DFT results

Formula  System  Method  Remark  Result
Y2O3 in the amorphous state  reaction Y-O + NH3 → Y-NH2 + H-O of one molecule with one Y-O bond, one representative bond of length 2.21 Å between the attacked Y (bound to 6 O) and the departing O (bound to 4 Y, at 94°, 106° and 132° to the bond)  PBE0-D3(BJ) on r2SCAN+rVV10 geometries  the same calculation in r2SCAN+rVV10 missed its lab check on reaction energies; a learned potential made the glass; other bonds change too; the search is unsure in glasses with a metal; the attacked bond doesn't fully break; includes a lasting rearrangement of the glass  ΔE_rxn (vs. free molecule + empty glass, negative = favourable) 1.38 eV
dissociation of adsorbed CH3CH2I into adsorbed CH3CHI and H on the Rh(111) surface precovered with 1.9 MeCp ligands per nm²  1.57 nm² of surface per periodic cell  rev-vdW-DF2  not checked against measurements; an adsorbed state may be short-lived  reaction energy with each species adsorbed separately 0.55 eV
Si0.5Ge0.5(100)-(2×1), with one F on each dimer atom  etch step (*Si)GeF3 + HF(g) → *SiH + GeF4(g) (HF breaking the last Ge-Si back bond; once the site has reacted with 2 F2), at the Ge that starts bonded to F at 1.70, F at 1.76, F at 1.76, F at 2.27 and Si at 2.37 Å, whose 2.37 Å bond breaks, 1.22 nm² cell  HSE06-D3(BJ)//r2SCAN+rVV10  not checked against measurements; may include the relief of strain in an etched pit; one random arrangement of the alloy; other bonds change too  reaction energy from separated reactants to separated products 0.19 eV; energy change on forming the adsorbed products from the separated reactants -0.26 eV; desorption energy E_des of the volatile product 0.44 eV
amorphous La2Si2O7  reaction Si-O + H2 → Si-H + H-O of one molecule with one Si-O bond, at one 1.61 Å bond picked as typical, with the attacked Si bonded to 4 O, and the leaving O to 1 Si and 2 La at angles of 95° and 139° to the bond  rev-vdW-DF2 on r2SCAN+rVV10 geometries  the same calculation in r2SCAN+rVV10 missed its lab check on reaction energies; a learned potential made the glass; other bonds change too; the search is unsure in glasses with a metal; the attacked bond doesn't fully break  ΔE_rxn (vs. free molecule + empty glass, negative = favourable) 1.48 eV
reaction TaI* → Ta* + I* on Al-terminated Al3Ta(110) precovered with 17.2 Al per nm²  1.4 nm² of surface per periodic cell  rev-vdW-DF2  this method puts whole depositions too far uphill; the surface itself rearranges; an adsorbed state may be short-lived  reaction energy with each species adsorbed separately 0.77 eV
reaction TaCp(NH)(CO)* → TaCp(NH)* + CO* on N-terminated ε-TaN(10-11)  -  optB88-vdW//rev-vdW-DF2  this method puts whole depositions too far uphill  reaction energy with each species adsorbed separately 0.48 eV
the reaction Ni(acac)2* → Ni(CH3C(O)CHC(CH2)O)(acac)* + H* on Ni/Si-terminated NiSi(010) (axes b < a < c)  acac: acetylacetonate  optB88-vdW//rev-vdW-DF2  this method puts whole depositions too far uphill  reaction energy with each species adsorbed separately -0.53 eV
reaction AlH(Me-amd)* → Al(Me-amd)* + H* on Al-terminated NiAl(100)  Me-amd: N,N'-dimethylacetamidinate  rev-vdW-DF2  this method puts whole depositions too far uphill  reaction energy with each species adsorbed separately -0.11 eV
the reaction C2H2* → CHC* + H* on Ir(100)  -  optB88-vdW//rev-vdW-DF2  not checked against measurements  reaction energy with each species adsorbed separately 0.27 eV
the reaction H2* → 2 H* on Si-terminated TaSi2(10-12) precovered with 11.8 Si per nm²  1.53 nm² cell  rev-vdW-DF2  not checked against measurements  reaction energy with each species adsorbed separately -1.10 eV
Cl-terminated m-HfO2(-111) (9.2 Cl nm⁻²)  ligand transfer Cl* + CF3COOH → CF3COO* + HCl, which hands CF3COO to a top Hf atom (originally bonded to 4 O and 3 Cl), simulation cell with a 1.31 nm² cross-section parallel to the surface  r2SCAN+rVV10  not checked against measurements; a far lower form of the product probably exists; includes the strain of a crowded layer; the product has a lower form  reaction energy from the separated reactants to the separated products 0.07 eV; desorption energy of the volatile product 0.29 eV
reaction Ru(chd)(CO)3* + O* → Ru(chd)(CO)2* + CO2* on Ru(10-15)  chd: 1,3-cyclohexadiene  r2SCAN+rVV10//rev-vdW-DF2  this method puts whole depositions too far uphill  reaction energy with each species adsorbed separately -0.51 eV
Ge(110) whose top-layer Ge atoms each carry one F  etch step (*Ge)GeF3 + Br(g) → *Ge• + GeBrF3(g) (Br• breaking the last Ge-Ge back bond; once the site has reacted with 2 F2), simulation cell with a 1.36 nm² cross-section parallel to the surface  rev-vdW-DF2//r2SCAN+rVV10  not checked against measurements; other bonds change too; without the halogen atom's spin-orbit coupling  reaction energy from the separated reactants to the separated products -1.79 eV; energy of the adsorbed product state with respect to the separated reactants -2.19 eV
bare monoclinic ZrO2(-111)  ligand transfer O* + COF2 → O-COF* + F*, which hands F to a top Zr atom (originally bonded to 6 O), 1.33 nm² cell  RPBE//r2SCAN+rVV10  not checked against measurements; the ligand ends on another atom  reaction energy referenced to the separated reactants -1.91 eV
HfF4(100) surface  ligand transfer F* + SiBr4 → Br* + SiFBr3, which hands Br to a top Hf atom (originally bonded to 6 F), simulation cell with a 1.52 nm² cross-section parallel to the surface  RPBE//r2SCAN+rVV10  not checked against measurements; the product has a lower form  ΔE_rxn from the most strongly bound state found to the separated products -0.25 eV
splitting of SiFN(CH3)2* into N(CH3)2* and SiF* on the Mo5Si3(110) surface with silicon as the outermost layer  -  r2SCAN+rVV10//rev-vdW-DF2  not checked against measurements  reaction energy with each species adsorbed separately -0.18 eV